Computed values

r2SCAN+rVV10 predicts that a P4mm PbTiO3(001) ferroelectric capacitor with RuO2-terminated SrRuO3(001) top and bottom electrodes in short circuit (17 cation planes thick, ending in PbO, cubic perovskite SrRuO3 strained to fit the film, abrupt single-domain model, with Sr in place of all the outermost cations at its top interface, polarized toward the top interface, at the interface that the polarization points away from) (remark: not checked against measurements) has an interlayer spacing between the last cation layer of the film and the first electrode layer of 2.26 Å, a buckling of the first electrode layer of 0.11 Å, a Bader charge per unit area of the electrode half nearer the interface of -0.08 e/nm², an average Bader charge per O atom in the film's outermost O layer of -1.12 e and a furthest extent of the film's oxygen beyond its last cation layer towards the electrode of 0.23 Å.